{"compound": "AgLiNbO6Ta", "space_group": "No. 146", "system": "uniaxial strain ε = +1% along [1-100]", "method": "GGA-PBE", "calculated bandgap [eV]": 2.16}
{"compound": "Fe3Y", "space_group": "No. 166", "system": "(0001) plane strained biaxially by +1.6%", "method": "GGA-PBEsol", "calculated bandgap [eV]": 0.00}
{"compound": "SSeZn2", "space_group": "No. 156", "system": "P = 0.5 GPa", "method": "HSE", "calculated bandgap [eV]": 2.77}
{"compound": "Zr5C2N3", "space_group": "C2/m", "system": "+1.5% uniaxial strain along [100]", "method": "r²SCAN", "calculated bandgap [eV]": 0.00}
{"compound": "GaInS2", "space_group": "No. 187", "method": "GW (G0W0@PBEsol)", "calculated bandgap [eV]": 1.90}
{"compound": "rutile O2Ti", "system": "P = 2.5 GPa", "method": "GFN1-xTB (tight binding)", "calculated bandgap [eV]": 1.49, "experiment": "O2Ti (rutile, P42/mnm) at ambient pressure: band gap = 3.05 eV (crystalline)"}
{"compound": "AsBi2In2Sc", "space_group": "No. 187", "method": "PBE+D3(BJ)", "calculated bandgap [eV]": 0.00}
{"compound": "C2GePb3", "space_group": "No. 156", "system": "uniaxial strain ε = +1.5% along [0001]", "method": "GGA-PBE", "calculated bandgap [eV]": 0.00}
{"compound": "CdSb", "space_group": "No. 225", "method": "GGA-PBEsol", "calculated bandgap [eV]": 0.00, "experiment": "CdSb (Pbca): band gap = 0.5 eV"}
{"compound": "C4SiTi3", "space_group": "No. 215", "method": "GGA-PBEsol", "calculated bandgap [eV]": 0.68}
{"compound": "AsPSi2", "system": "2D form", "method": "GLLB-SC", "calculated bandgap [eV]": 2.89}
{"compound": "Cl2CrP2W", "space_group": "No. 187", "method": "LDA (VWN)", "calculated bandgap [eV]": 0.00}
{"compound": "BaHf2O6Sr", "space_group": "No. 25", "system": "(100) plane strained biaxially by +1%", "method": "GGA-PBEsol", "calculated bandgap [eV]": 3.45}
{"compound": "CdO6Zn5", "space_group": "No. 8", "system": "(010) plane strained biaxially by -1.5%", "method": "HSE06@PBE", "calculated bandgap [eV]": 2.08}
{"compound": "Ga3In3S2Se4", "space_group": "No. 8", "system": "uniaxial strain ε = -3% along [100]", "method": "rev-vdW-DF2", "calculated bandgap [eV]": 0.30}
{"compound": "Mg2SSe", "space_group": "No. 216", "method": "HSE", "calculated bandgap [eV]": 3.83}